Computed values

isolated Ti adatom on Cu(100) / r2SCAN+rVV10 / adatom–Cu bond length (shortest) at the most stable site: 2.51 Å / height above the topmost atom of the clean surface at the most stable adsorption site: 1.76 Å / Bader charge in the most favourable adsorption site: 0.95 e / unsigned Hirshfeld spin moment of the adatom in its ground-state adsorption site: 1.87 Bohr magnetons